Relaxed structures from a DFT study of B at the coincidence interface of Ru(0001) with β-Si3N4(0001)

They can include metastable forms and reference structures, such as a clean host or a free molecule. Learned potentials proposed many of the starting structures, and made any amorphous part.

A slab (BN96Ru149Si72), relaxed in r2SCAN with the first 67 atoms held:
318
Lattice="13.5215 0 0 -6.7608 11.71 0 0 0 35.77" pbc="T T F"
N 11.282 1.07 15.294
N 2.063 1.39 15.295
N 6.953 1.432 15.294
N 4.525 4.998 15.295
N 0.169 5.326 15.295
N 8.827 5.316 15.28
N -2.257 8.893 15.28
N 2.044 9.211 15.294
N 6.948 9.215 15.28
Si 5.221 1.648 15.429
Si -1.186 2.462 15.429
Si 9.543 3.704 15.356
Si -1.563 5.524 15.421
Si 5.563 6.399 15.421
Si 2.723 7.604 15.429
Si 5.194 9.401 15.356
Si -1.219 10.318 15.356
Si -4.003 11.5 15.421
N 4.496 0.027 15.486
N -2.228 3.9 15.486
N 4.488 7.787 15.486
N 9.013 0.001 16.692
Si 10.805 0.17 16.692
Si 7.971 1.469 16.692
N 8.974 2.833 16.679
N 2.252 3.904 16.69
Si 8.375 6.158 16.708
N -4.508 7.808 16.66
Si -2.761 8.08 16.708
Si 7.904 9.185 16.708
Si 1.502 10.075 16.692
N -0.181 10.261 16.679
N 4.724 10.329 16.679
Si 1.597 2.174 16.758
N -0.166 2.264 16.848
N 4.882 2.631 16.848
Si 4.079 4.202 16.758
Si 1.082 5.337 16.758
N 2.041 6.818 16.848
N -2.109 6.414 16.856
N 6.606 6.427 16.856
N -4.501 10.583 16.856
Ru -3.128 5.488 18.645
Ru 6.313 7.772 18.645
Ru -3.189 10.163 18.645
Ru 2.24 0.791 18.666
Ru -0.457 0.888 18.69
Ru 6.22 3.066 18.69
Ru 9.002 3.11 18.708
Ru 4.955 5.45 18.666
Ru 7.588 5.405 18.734
Ru -0.438 5.472 18.666
Ru -1.716 7.775 18.734
Ru 0.995 7.76 18.69
Ru -0.434 10.147 18.708
Ru -5.877 10.243 18.734
Ru 4.95 10.166 18.708
Ru 4.944 0.763 18.763
Ru 3.578 3.05 18.85
Ru -1.814 3.144 18.763
Ru 0.849 3.183 18.85
Ru 2.329 5.48 18.85
Ru -4.508 7.808 18.815
Ru 3.627 7.806 18.763
Ru 7.614 0.785 18.866
Ru 10.392 0.82 18.866
Ru 2.272 10.108 18.866
N 4.504 0.002 6.499
N -2.253 3.906 6.499
N 4.506 7.806 6.499
N 11.256 1.064 6.699
N 2.05 1.436 6.705
N 6.972 1.413 6.699
N 4.492 4.963 6.705
N 0.216 5.314 6.705
N 8.81 5.338 6.693
N -2.267 8.867 6.693
N 2.051 9.238 6.699
N 6.976 9.219 6.693
Si 2.809 0.046 6.944
Si 5.39 1.449 6.944
Si 12.079 2.415 6.944
Si 9.57 3.949 6.932
Si -1.367 5.352 6.944
Si 5.316 6.315 6.944
Si 2.81 7.849 6.944
Si 5.393 9.256 6.932
Si -1.444 10.22 6.932
Si 10.762 0.187 8.048
Si 7.978 1.423 8.048
Si 8.298 6.202 8.044
Si -2.76 7.992 8.044
Si 7.98 9.23 8.044
Si 1.539 10.103 8.048
N 9.013 0.001 8.076
Si 1.538 2.298 8.057
N 9.059 2.851 8.139
N 2.252 3.905 8.085
Si 4.001 4.089 8.057
Si 1.219 5.326 8.057
N -4.508 7.808 8.07
N 4.697 10.246 8.139
N -0.238 10.326 8.139
N 4.696 2.439 8.153
N -0.238 2.521 8.153
N -2.063 6.343 8.15
N 6.522 6.423 8.15
N 2.3 6.753 8.153
N -4.462 10.658 8.15
N 4.505 0.001 9.552
N 11.294 1.003 9.568
N 1.978 1.429 9.575
N 7.005 1.476 9.568
Si 5.248 1.623 9.622
Si -1.221 2.451 9.622
Si 9.491 3.737 9.605
N -2.255 3.905 9.552
N 4.533 4.905 9.575
N 8.739 5.332 9.562
N 0.246 5.38 9.575
Si -1.512 5.526 9.62
Si 5.539 6.354 9.62
Si 2.731 7.639 9.622
N 4.507 7.807 9.552
N -2.227 8.808 9.562
N 1.98 9.235 9.568
N 7.007 9.283 9.562
Si 5.249 9.43 9.605
Si -1.222 10.257 9.605
Si -4.03 11.544 9.62
N 9.013 0.001 11.018
Si 10.769 0.186 11.004
Si 7.976 1.429 11.004
Si 1.534 2.293 11.013
N -0.229 2.47 11.049
N 4.736 2.473 11.049
N 9.012 2.868 11.026
N 2.252 3.905 11.024
Si 4.007 4.088 11.013
Si 1.216 5.333 11.013
Si 8.294 6.198 10.998
N -2.024 6.376 11.046
N 6.531 6.372 11.046
N 2.251 6.771 11.049
N -4.508 7.808 11.004
Si -2.754 7.99 10.998
Si 7.979 9.236 10.998
Si 1.534 10.099 11.004
N -0.229 10.277 11.026
N 4.736 10.279 11.026
N -4.511 10.675 11.046
N 11.289 1.031 12.449
N 6.984 1.457 12.449
N 8.771 5.327 12.44
N -2.239 8.838 12.44
N 2.007 9.226 12.449
N 6.986 9.258 12.439
N 4.503 0.003 12.496
N 2.009 1.422 12.458
Si 5.223 1.619 12.5
Si -1.212 2.475 12.5
Si 9.512 3.72 12.466
N -2.252 3.906 12.496
N 4.524 4.935 12.458
N 0.224 5.357 12.458
Si -1.535 5.52 12.496
Si 5.546 6.377 12.496
Si 2.747 7.62 12.5
N 4.506 7.804 12.496
Si 5.224 9.419 12.466
Si -1.218 10.284 12.466
Si -4.014 11.527 12.496
N 9.013 0.001 13.916
Si 10.776 0.182 13.882
Si 7.975 1.437 13.882
Si 1.538 2.287 13.894
N -0.219 2.464 13.943
N 4.736 2.485 13.943
N 9.019 2.868 13.893
N 2.252 3.905 13.923
Si 4.011 4.094 13.894
Si 1.209 5.333 13.894
Si 8.296 6.196 13.872
N -2.031 6.381 13.939
N 6.539 6.376 13.939
N 2.241 6.765 13.943
N -4.508 7.808 13.895
Si -2.753 7.993 13.872
Si 7.975 9.235 13.872
Si 1.528 10.094 13.882
N -0.233 10.283 13.893
N 4.732 10.273 13.893
N -4.511 10.667 13.939
Ru 0.914 1.538 20.808
Ru 3.59 1.502 20.829
Ru 6.285 1.565 20.816
Ru 11.734 1.575 20.817
Ru -0.495 3.942 20.83
Ru 4.967 3.925 20.806
Ru 7.649 3.885 20.792
Ru 10.341 3.92 20.768
Ru 0.874 6.242 20.806
Ru 9.009 6.203 20.789
Ru 3.66 6.261 20.828
Ru -3.118 8.603 20.793
Ru -0.434 8.584 20.795
Ru 2.26 8.563 20.819
Ru 4.985 8.601 20.768
Ru 7.627 8.611 20.79
Ru -1.807 10.896 20.767
Ru 6.304 10.945 20.796
Ru 8.991 1.579 20.887
Ru 2.251 3.901 20.853
Ru -1.829 6.235 20.87
Ru 6.312 6.27 20.88
Ru -4.491 10.911 20.87
Ru 0.893 10.897 20.888
Ru 3.635 10.935 20.889
Ru 2.248 0.772 22.945
Ru 3.615 3.109 22.946
Ru -0.456 5.473 22.944
Ru 2.252 5.482 22.946
Ru 4.963 5.464 22.942
Ru 7.665 5.46 22.936
Ru 10.351 5.459 22.945
Ru -1.802 7.812 22.942
Ru 6.31 7.822 22.945
Ru -3.144 10.141 22.949
Ru 7.656 10.149 22.945
Ru 4.962 0.764 22.965
Ru 7.646 0.776 22.959
Ru 10.37 0.795 22.959
Ru 13.065 0.783 22.958
Ru 0.884 3.119 22.952
Ru 6.306 3.116 22.957
Ru 9.014 3.142 22.951
Ru 11.701 3.129 22.967
Ru 0.905 7.81 22.955
Ru 3.617 7.821 22.97
Ru 9.011 7.81 22.964
Ru -0.472 10.138 22.957
Ru 2.265 10.142 22.96
Ru 4.976 10.14 22.959
Ru 0.905 1.562 25.114
Ru 3.6 1.557 25.109
Ru 6.306 1.564 25.117
Ru 9.014 1.559 25.113
Ru 11.72 1.561 25.118
Ru -0.451 3.908 25.113
Ru 2.254 3.903 25.092
Ru 4.952 3.894 25.093
Ru 7.661 3.895 25.09
Ru 10.359 3.907 25.116
Ru -1.807 6.242 25.117
Ru 0.899 6.239 25.113
Ru 3.596 6.249 25.088
Ru 6.31 6.249 25.113
Ru 9.019 6.251 25.081
Ru -3.158 8.584 25.106
Ru -0.453 8.585 25.108
Ru 2.254 8.581 25.118
Ru 4.967 8.582 25.117
Ru 7.654 8.582 25.105
Ru -4.509 10.923 25.118
Ru -1.804 10.923 25.114
Ru 0.899 10.925 25.116
Ru 3.608 10.927 25.118
Ru 6.312 10.926 25.117
Ru -0.449 0.789 27.243
Ru 2.257 0.775 27.241
Ru 7.661 0.781 27.243
Ru 10.361 0.774 27.246
Ru 0.898 3.122 27.242
Ru 3.608 3.119 27.246
Ru 6.307 3.115 27.236
Ru 9.008 3.121 27.246
Ru -0.452 5.469 27.246
Ru 2.26 5.465 27.245
Ru 4.96 5.461 27.197
Ru 7.659 5.463 27.2
Ru 10.355 5.467 27.247
Ru -4.51 7.811 27.245
Ru -1.808 7.804 27.241
Ru 3.606 7.81 27.245
Ru -3.156 10.143 27.242
Ru -0.452 10.143 27.249
Ru 2.251 10.145 27.242
Ru 4.963 10.147 27.249
Ru 7.656 10.143 27.248
Ru 4.956 0.779 27.253
Ru -1.803 3.123 27.252
Ru 0.9 7.801 27.25
Ru 6.312 7.758 27.265
B 6.314 5.771 28.879
Ru 0.907 1.56 29.29
Ru 3.622 1.589 29.291
Ru 6.31 1.566 29.295
Ru 8.997 1.587 29.292
Ru 11.711 1.556 29.29
Ru -0.452 3.914 29.292
Ru 2.249 3.892 29.281
Ru 4.955 3.93 29.279
Ru 7.66 3.93 29.279
Ru 10.366 3.894 29.288
Ru -1.87 6.241 29.298
Ru 0.971 6.24 29.293
Ru 3.597 6.244 29.28
Ru 9.02 6.244 29.281
Ru -3.146 8.591 29.3
Ru -0.454 8.586 29.289
Ru 2.239 8.591 29.298
Ru 4.962 8.611 29.287
Ru 7.657 8.613 29.288
Ru -4.533 10.887 29.295
Ru -1.803 10.924 29.288
Ru 0.898 10.927 29.288
Ru 3.627 10.886 29.29
Ru 6.31 10.957 29.288

A slab (BN96Ru150Si72), relaxed in r2SCAN with the first 67 atoms held:
319
Lattice="13.5215 0 0 -6.7608 11.71 0 0 0 35.77" pbc="T T F"
N 11.282 1.07 15.294
N 2.063 1.39 15.295
N 6.953 1.432 15.294
N 4.525 4.998 15.295
N 0.169 5.326 15.295
N 8.827 5.316 15.28
N -2.257 8.893 15.28
N 2.044 9.211 15.294
N 6.948 9.215 15.28
Si 5.221 1.648 15.429
Si -1.186 2.462 15.429
Si 9.543 3.704 15.356
Si -1.563 5.524 15.421
Si 5.563 6.399 15.421
Si 2.723 7.604 15.429
Si 5.194 9.401 15.356
Si -1.219 10.318 15.356
Si -4.003 11.5 15.421
N 4.496 0.027 15.486
N -2.228 3.9 15.486
N 4.488 7.787 15.486
N 9.013 0.001 16.692
Si 10.805 0.17 16.692
Si 7.971 1.469 16.692
N 8.974 2.833 16.679
N 2.252 3.904 16.69
Si 8.375 6.158 16.708
N -4.508 7.808 16.66
Si -2.761 8.08 16.708
Si 7.904 9.185 16.708
Si 1.502 10.075 16.692
N -0.181 10.261 16.679
N 4.724 10.329 16.679
Si 1.597 2.174 16.758
N -0.166 2.264 16.848
N 4.882 2.631 16.848
Si 4.079 4.202 16.758
Si 1.082 5.337 16.758
N 2.041 6.818 16.848
N -2.109 6.414 16.856
N 6.606 6.427 16.856
N -4.501 10.583 16.856
Ru -3.128 5.488 18.645
Ru 6.313 7.772 18.645
Ru -3.189 10.163 18.645
Ru 2.24 0.791 18.666
Ru -0.457 0.888 18.69
Ru 6.22 3.066 18.69
Ru 9.002 3.11 18.708
Ru 4.955 5.45 18.666
Ru 7.588 5.405 18.734
Ru -0.438 5.472 18.666
Ru -1.716 7.775 18.734
Ru 0.995 7.76 18.69
Ru -0.434 10.147 18.708
Ru -5.877 10.243 18.734
Ru 4.95 10.166 18.708
Ru 4.944 0.763 18.763
Ru 3.578 3.05 18.85
Ru -1.814 3.144 18.763
Ru 0.849 3.183 18.85
Ru 2.329 5.48 18.85
Ru -4.508 7.808 18.815
Ru 3.627 7.806 18.763
Ru 7.614 0.785 18.866
Ru 10.392 0.82 18.866
Ru 2.272 10.108 18.866
Si 5.564 9.238 6.263
N 4.579 7.753 6.365
N 11.272 3.724 6.545
N -2.267 11.686 6.498
N 2.053 1.401 6.722
N 6.931 1.45 6.707
Si -1.159 2.225 6.665
N 4.512 4.932 6.716
N 0.206 5.231 6.698
N 8.826 5.254 6.711
N -2.266 8.836 6.674
N 7.111 9.139 6.652
N 2.155 9.266 6.725
N 11.435 0.723 6.813
Si 2.798 0.002 6.948
Si 5.35 6.28 6.928
Si 2.911 7.862 6.924
Si -1.454 10.192 6.92
B 4.99 11.011 6.883
Si 5.347 1.437 6.958
Si 9.606 3.874 6.96
Si -1.377 5.193 6.954
Si 1.226 5.314 8.03
Si 8.322 6.147 8.047
Si -2.722 7.934 8.023
Si 8.03 9.148 8.037
N 8.914 0.036 8.125
Si 7.893 1.455 8.079
Si 1.535 2.274 8.072
N 2.253 3.888 8.089
Si 3.996 4.078 8.069
N -2.04 6.286 8.115
N 6.546 6.399 8.142
N 2.318 6.757 8.109
N -4.46 7.739 8.083
Si 1.534 10.091 8.051
N -0.242 10.3 8.12
N -0.238 2.412 8.161
N 4.666 2.42 8.175
N 9.095 2.778 8.171
N 4.69 10.493 8.228
N -4.454 10.615 8.159
Si 10.584 0.332 8.313
N 4.503 7.838 9.478
N -2.207 8.775 9.543
N 7.01 9.264 9.518
Si 5.256 9.465 9.528
N 1.997 1.414 9.588
N 6.969 1.496 9.598
Si 5.213 1.611 9.643
Si -1.203 2.501 9.611
Si 9.514 3.72 9.626
N -2.241 3.929 9.559
N 4.532 4.914 9.577
N 8.737 5.298 9.572
N 0.26 5.385 9.562
Si -1.497 5.536 9.611
Si 5.542 6.369 9.598
Si 2.732 7.641 9.591
N 1.982 9.243 9.565
Si -1.221 10.234 9.596
Si -4.032 11.522 9.621
N -2.257 11.688 9.553
N 11.201 1.145 9.685
N 9.009 0.001 11.031
Si 7.965 1.435 11.021
Si 1.54 2.289 11.017
N 9.007 2.865 11.043
N 2.255 3.905 11.023
Si 4.007 4.094 11.016
Si 1.224 5.335 11.003
Si 8.289 6.189 10.993
N -2.017 6.378 11.039
N 6.526 6.381 11.034
N 2.259 6.776 11.028
N 9.008 7.8 10.991
Si -2.756 7.983 10.988
Si 7.968 9.226 10.98
Si 1.53 10.096 11.008
N -0.231 10.271 11.019
N 4.756 10.295 11.001
N -4.516 10.662 11.047
Si 10.765 0.195 11.069
N -0.221 2.478 11.051
N 4.717 2.471 11.062
N 8.766 5.327 12.441
N 0.228 5.362 12.45
N -2.244 8.837 12.431
N 2.006 9.225 12.447
N 6.985 9.254 12.428
Si 5.225 9.423 12.446
N 4.499 0 12.495
N 11.298 1.033 12.486
N 2.007 1.418 12.462
N 6.977 1.455 12.46
Si 5.214 1.617 12.508
Si -1.206 2.482 12.503
Si 9.511 3.722 12.475
N -2.252 3.909 12.498
N 4.526 4.938 12.459
Si -1.532 5.523 12.491
Si 5.545 6.381 12.489
Si 2.748 7.62 12.489
N 4.505 7.808 12.474
Si -1.222 10.281 12.462
Si -4.019 11.521 12.496
Si 10.777 0.174 13.899
Si 7.976 1.436 13.887
Si 1.539 2.288 13.896
N -0.216 2.47 13.946
N 4.732 2.485 13.947
N 9.018 2.867 13.898
N 2.253 3.906 13.92
Si 4.01 4.096 13.895
Si 1.209 5.334 13.891
Si 8.294 6.197 13.872
N -2.029 6.382 13.936
N 6.536 6.38 13.935
N 2.243 6.767 13.936
N -4.509 7.808 13.891
Si -2.754 7.994 13.869
Si 7.972 9.234 13.867
Si 1.526 10.091 13.882
N -0.235 10.28 13.889
N 4.733 10.267 13.887
N -4.514 10.665 13.94
N 2.253 11.708 13.919
Ru 0.914 1.538 20.807
Ru 3.59 1.502 20.829
Ru 6.286 1.565 20.815
Ru 11.734 1.575 20.816
Ru -0.495 3.942 20.829
Ru 4.968 3.925 20.808
Ru 7.649 3.887 20.795
Ru 10.34 3.919 20.768
Ru 0.873 6.241 20.806
Ru 9.008 6.202 20.791
Ru 3.661 6.26 20.828
Ru -3.117 8.603 20.791
Ru -0.434 8.583 20.795
Ru 2.259 8.562 20.817
Ru 4.985 8.599 20.769
Ru 7.627 8.61 20.791
Ru -1.807 10.896 20.767
Ru 6.304 10.945 20.794
Ru 8.991 1.58 20.888
Ru 2.252 3.901 20.854
Ru -1.828 6.234 20.871
Ru 6.312 6.27 20.871
Ru -4.489 10.912 20.87
Ru 0.894 10.897 20.888
Ru 3.634 10.936 20.889
Ru 2.248 0.773 22.944
Ru 0.883 3.117 22.949
Ru 3.617 3.11 22.948
Ru -0.456 5.471 22.944
Ru 2.256 5.482 22.948
Ru 4.964 5.465 22.944
Ru 7.664 5.461 22.939
Ru 10.348 5.459 22.947
Ru -1.802 7.811 22.94
Ru 6.312 7.824 22.947
Ru -3.144 10.139 22.947
Ru 7.656 10.149 22.94
Ru 4.962 0.764 22.965
Ru 7.645 0.776 22.958
Ru 10.369 0.795 22.958
Ru 13.065 0.783 22.954
Ru 6.306 3.117 22.953
Ru 9.012 3.144 22.954
Ru 11.701 3.127 22.964
Ru 0.906 7.808 22.953
Ru 3.616 7.818 22.965
Ru 9.013 7.806 22.959
Ru -0.471 10.137 22.954
Ru 2.265 10.14 22.957
Ru 4.976 10.14 22.955
Ru 0.903 1.56 25.111
Ru 3.601 1.559 25.109
Ru 6.306 1.562 25.115
Ru 9.012 1.56 25.114
Ru 11.722 1.559 25.115
Ru -0.45 3.903 25.109
Ru 2.252 3.901 25.088
Ru 4.954 3.902 25.111
Ru 7.659 3.903 25.107
Ru 10.362 3.905 25.112
Ru -1.807 6.243 25.115
Ru 0.899 6.239 25.111
Ru 3.606 6.24 25.11
Ru 6.31 6.245 25.114
Ru 9.01 6.242 25.103
Ru -3.154 8.583 25.102
Ru -0.453 8.582 25.107
Ru 2.251 8.579 25.114
Ru 4.961 8.587 25.113
Ru 7.661 8.587 25.102
Ru -4.507 10.923 25.116
Ru -1.806 10.921 25.113
Ru 0.901 10.924 25.115
Ru 3.605 10.927 25.115
Ru 6.312 10.927 25.109
Ru -0.449 0.777 27.248
Ru 2.253 0.777 27.237
Ru 4.955 0.775 27.25
Ru 7.661 0.776 27.24
Ru 10.365 0.776 27.241
Ru 0.9 3.119 27.241
Ru 3.604 3.117 27.241
Ru 6.307 3.12 27.248
Ru 9.011 3.12 27.241
Ru -0.452 5.46 27.237
Ru 2.253 5.46 27.24
Ru 4.957 5.46 27.236
Ru 7.662 5.462 27.239
Ru 10.363 5.463 27.242
Ru -1.806 7.803 27.24
Ru 0.898 7.8 27.249
Ru 6.311 7.804 27.242
Ru -3.157 10.141 27.242
Ru -0.452 10.142 27.241
Ru 2.252 10.144 27.242
Ru 4.958 10.146 27.241
Ru 7.661 10.142 27.24
Ru 11.717 3.12 27.251
Ru 3.606 7.802 27.251
Ru 9.013 7.802 27.253
Ru 0.899 1.56 29.289
Ru 3.605 1.555 29.288
Ru 6.31 1.559 29.288
Ru 9.012 1.556 29.288
Ru 11.719 1.555 29.288
Ru -0.453 3.898 29.288
Ru 2.253 3.898 29.281
Ru 4.953 3.896 29.288
Ru 7.662 3.899 29.287
Ru 10.364 3.901 29.287
Ru -1.803 6.24 29.293
Ru 0.904 6.239 29.288
Ru 3.604 6.241 29.288
Ru 6.307 6.24 29.293
Ru 9.012 6.24 29.29
Ru -3.156 8.582 29.29
Ru -0.454 8.583 29.288
Ru 2.25 8.58 29.288
Ru 4.96 8.584 29.288
Ru 7.661 8.582 29.29
Ru -4.509 10.926 29.294
Ru -1.805 10.922 29.288
Ru 0.901 10.925 29.288
Ru 3.603 10.926 29.289
Ru 6.31 10.922 29.287

A slab (BN96Ru150Si72), relaxed in r2SCAN with the first 67 atoms held:
319
Lattice="13.5215 0 0 -6.7608 11.71 0 0 0 35.77" pbc="T T F"
N 11.282 1.07 15.294
N 2.063 1.39 15.295
N 6.953 1.432 15.294
N 4.525 4.998 15.295
N 0.169 5.326 15.295
N 8.827 5.316 15.28
N -2.257 8.893 15.28
N 2.044 9.211 15.294
N 6.948 9.215 15.28
Si 5.221 1.648 15.429
Si -1.186 2.462 15.429
Si 9.543 3.704 15.356
Si -1.563 5.524 15.421
Si 5.563 6.399 15.421
Si 2.723 7.604 15.429
Si 5.194 9.401 15.356
Si -1.219 10.318 15.356
Si -4.003 11.5 15.421
N 4.496 0.027 15.486
N -2.228 3.9 15.486
N 4.488 7.787 15.486
N 9.013 0.001 16.692
Si 10.805 0.17 16.692
Si 7.971 1.469 16.692
N 8.974 2.833 16.679
N 2.252 3.904 16.69
Si 8.375 6.158 16.708
N -4.508 7.808 16.66
Si -2.761 8.08 16.708
Si 7.904 9.185 16.708
Si 1.502 10.075 16.692
N -0.181 10.261 16.679
N 4.724 10.329 16.679
Si 1.597 2.174 16.758
N -0.166 2.264 16.848
N 4.882 2.631 16.848
Si 4.079 4.202 16.758
Si 1.082 5.337 16.758
N 2.041 6.818 16.848
N -2.109 6.414 16.856
N 6.606 6.427 16.856
N -4.501 10.583 16.856
Ru -3.128 5.488 18.645
Ru 6.313 7.772 18.645
Ru -3.189 10.163 18.645
Ru 2.24 0.791 18.666
Ru -0.457 0.888 18.69
Ru 6.22 3.066 18.69
Ru 9.002 3.11 18.708
Ru 4.955 5.45 18.666
Ru 7.588 5.405 18.734
Ru -0.438 5.472 18.666
Ru -1.716 7.775 18.734
Ru 0.995 7.76 18.69
Ru -0.434 10.147 18.708
Ru -5.877 10.243 18.734
Ru 4.95 10.166 18.708
Ru 4.944 0.763 18.763
Ru 3.578 3.05 18.85
Ru -1.814 3.144 18.763
Ru 0.849 3.183 18.85
Ru 2.329 5.48 18.85
Ru -4.508 7.808 18.815
Ru 3.627 7.806 18.763
Ru 7.614 0.785 18.866
Ru 10.392 0.82 18.866
Ru 2.272 10.108 18.866
B -2.363 9.735 6.336
N -2.425 11.122 6.363
N 11.241 3.887 6.494
N 4.489 7.849 6.481
Si 5.686 2.627 6.589
N -2.324 8.474 6.56
N 11.234 1.062 6.689
N 4.348 5.106 6.747
N 0.173 5.322 6.708
N 8.763 5.298 6.698
N 2.066 9.236 6.687
N 6.958 9.184 6.689
N 2.196 1.432 6.758
Si -4.122 11.593 6.769
Si 12.072 2.405 6.937
Si 9.546 3.92 6.925
Si -1.408 5.339 6.946
Si 2.797 7.835 6.936
Si 5.375 9.28 6.919
N 6.622 1.148 7.041
Si 5.289 6.382 6.954
Si -1.156 11.577 7.503
Si 10.767 0.184 8.047
Si 1.564 2.307 8.048
Si 1.55 10.068 8.043
N -0.231 2.488 8.132
N 4.851 2.734 8.148
N 8.977 2.813 8.109
N 2.203 3.934 8.104
Si 3.919 4.232 8.125
Si 1.166 5.346 8.067
Si 8.249 6.157 8.056
N 8.959 7.756 8.094
Si -2.826 7.87 8.057
Si 7.933 9.184 8.062
N 4.703 10.263 8.137
N -4.548 10.617 8.135
N 2.255 11.687 8.061
Si 7.969 1.341 8.16
N -2.116 6.268 8.188
N 6.491 6.408 8.162
N 2.253 6.766 8.159
N -0.199 10.331 8.171
N 4.622 0.046 9.17
Si 5.309 1.782 9.544
N 11.24 3.859 9.532
N 4.486 7.829 9.536
N -2.239 8.76 9.517
Si -4.061 11.552 9.512
N 11.28 0.992 9.56
N 2.012 1.446 9.559
N 7.032 1.503 9.633
Si -1.221 2.425 9.613
Si 9.46 3.707 9.607
N 4.453 5.007 9.632
N 8.706 5.297 9.564
N 0.213 5.373 9.588
Si -1.54 5.479 9.645
Si 5.516 6.391 9.645
Si 2.715 7.634 9.627
N 1.973 9.229 9.568
N 6.982 9.26 9.571
Si 5.233 9.438 9.608
Si -1.166 10.123 9.578
Si 10.764 0.182 11.012
Si 1.535 2.292 11.013
N -0.23 2.453 11.031
N 4.741 2.489 11.016
N 9.019 2.858 11.039
N 2.238 3.905 11.021
Si 3.985 4.113 11.037
Si 1.201 5.335 11.023
Si 8.282 6.188 11.005
N 6.525 6.38 11.05
N 2.232 6.774 11.05
N 9.009 7.801 10.985
Si -2.766 7.965 11.002
Si 7.988 9.242 10.987
Si 1.533 10.092 11.009
N -0.246 10.239 11.018
N 4.729 10.283 11.024
N -4.457 10.687 10.976
N 2.245 11.706 11.01
Si 7.99 1.43 11.063
N -2.044 6.354 11.05
N 4.508 0.006 12.406
N 11.284 1.03 12.444
N 2.01 1.42 12.444
N 8.768 5.325 12.438
N -2.247 8.83 12.425
N 2.002 9.226 12.446
N 7 9.285 12.425
N 6.982 1.456 12.468
Si 5.226 1.626 12.483
Si -1.211 2.468 12.499
Si 9.519 3.723 12.477
N -2.247 3.903 12.484
N 4.521 4.936 12.471
N 0.218 5.356 12.462
Si -1.537 5.516 12.511
Si 5.542 6.378 12.508
Si 2.743 7.62 12.505
N 4.506 7.807 12.481
Si 5.229 9.424 12.467
Si -1.227 10.273 12.463
Si -4.009 11.532 12.466
N 9.012 0.001 13.902
Si 10.776 0.182 13.89
Si 7.977 1.437 13.903
Si 1.539 2.282 13.9
N -0.218 2.458 13.931
N 4.731 2.476 13.925
N 9.021 2.867 13.889
N 2.251 3.901 13.909
Si 4.008 4.09 13.909
Si 1.208 5.33 13.905
Si 8.296 6.196 13.882
N -2.036 6.382 13.935
N 6.539 6.379 13.934
N 2.241 6.764 13.936
N 9.011 7.81 13.879
Si -2.758 7.993 13.88
Si 7.978 9.243 13.876
Si 1.526 10.094 13.89
N -0.241 10.285 13.879
N 4.734 10.274 13.885
N -4.497 10.672 13.911
Ru 0.914 1.538 20.808
Ru 3.591 1.501 20.83
Ru 6.286 1.565 20.815
Ru 11.733 1.575 20.816
Ru -0.496 3.942 20.829
Ru 4.968 3.925 20.808
Ru 7.648 3.886 20.794
Ru 10.34 3.92 20.768
Ru 0.873 6.242 20.807
Ru 9.008 6.202 20.79
Ru 3.661 6.261 20.829
Ru -3.117 8.602 20.79
Ru -0.433 8.584 20.794
Ru 2.259 8.563 20.817
Ru 4.985 8.599 20.768
Ru 7.627 8.61 20.79
Ru -1.807 10.896 20.767
Ru 6.304 10.945 20.793
Ru 8.991 1.58 20.888
Ru 2.252 3.901 20.852
Ru -1.828 6.235 20.872
Ru 6.312 6.27 20.872
Ru -4.49 10.912 20.871
Ru 0.893 10.898 20.887
Ru 3.634 10.936 20.889
Ru 2.248 0.774 22.945
Ru 0.883 3.118 22.949
Ru 3.617 3.111 22.949
Ru -0.456 5.471 22.944
Ru 2.256 5.482 22.948
Ru 4.964 5.465 22.944
Ru 7.665 5.461 22.94
Ru 10.348 5.459 22.946
Ru -1.802 7.811 22.941
Ru 6.311 7.824 22.947
Ru -3.144 10.14 22.947
Ru 7.655 10.149 22.941
Ru 4.962 0.764 22.964
Ru 7.645 0.776 22.958
Ru 10.369 0.795 22.958
Ru 13.065 0.784 22.954
Ru 6.306 3.118 22.953
Ru 9.012 3.144 22.954
Ru 11.701 3.127 22.964
Ru 0.906 7.809 22.953
Ru 3.616 7.819 22.964
Ru 9.013 7.807 22.959
Ru -0.471 10.138 22.955
Ru 2.264 10.14 22.957
Ru 4.976 10.14 22.955
Ru 0.903 1.561 25.111
Ru 3.601 1.559 25.109
Ru 6.306 1.562 25.114
Ru 9.011 1.56 25.113
Ru 11.722 1.56 25.115
Ru -0.451 3.903 25.109
Ru 2.252 3.901 25.087
Ru 4.954 3.903 25.111
Ru 7.658 3.904 25.107
Ru 10.362 3.905 25.112
Ru -1.807 6.244 25.115
Ru 0.899 6.24 25.111
Ru 3.606 6.24 25.11
Ru 6.31 6.246 25.114
Ru 9.01 6.242 25.103
Ru -3.155 8.584 25.102
Ru -0.453 8.583 25.107
Ru 2.251 8.579 25.114
Ru 4.961 8.587 25.113
Ru 7.661 8.587 25.102
Ru -4.507 10.924 25.116
Ru -1.806 10.922 25.113
Ru 0.901 10.925 25.115
Ru 3.605 10.928 25.115
Ru 6.311 10.928 25.109
Ru -0.449 0.777 27.248
Ru 2.252 0.778 27.237
Ru 4.955 0.776 27.25
Ru 7.661 0.777 27.24
Ru 10.365 0.777 27.24
Ru 0.9 3.12 27.241
Ru 3.604 3.118 27.241
Ru 6.307 3.121 27.248
Ru 9.011 3.121 27.241
Ru -0.453 5.46 27.236
Ru 2.253 5.461 27.24
Ru 4.956 5.461 27.236
Ru 7.662 5.463 27.239
Ru 10.363 5.463 27.242
Ru -1.807 7.804 27.24
Ru 0.898 7.801 27.249
Ru 6.311 7.804 27.242
Ru -3.157 10.142 27.242
Ru -0.452 10.143 27.241
Ru 2.252 10.144 27.241
Ru 4.958 10.146 27.241
Ru 7.661 10.142 27.24
Ru 11.717 3.121 27.251
Ru 3.606 7.803 27.251
Ru 9.013 7.803 27.253
Ru 0.899 1.561 29.289
Ru 3.605 1.556 29.288
Ru 6.309 1.559 29.288
Ru 9.012 1.557 29.288
Ru 11.718 1.556 29.288
Ru -0.453 3.899 29.288
Ru 2.253 3.899 29.28
Ru 4.953 3.897 29.288
Ru 7.662 3.9 29.287
Ru 10.363 3.901 29.287
Ru -1.803 6.241 29.293
Ru 0.903 6.24 29.288
Ru 3.604 6.242 29.288
Ru 6.307 6.24 29.293
Ru 9.012 6.241 29.29
Ru -3.156 8.583 29.29
Ru -0.454 8.584 29.288
Ru 2.25 8.581 29.288
Ru 4.96 8.584 29.288
Ru 7.66 8.583 29.29
Ru -4.509 10.927 29.294
Ru -1.806 10.922 29.288
Ru 0.901 10.926 29.288
Ru 3.603 10.926 29.289
Ru 6.31 10.923 29.287
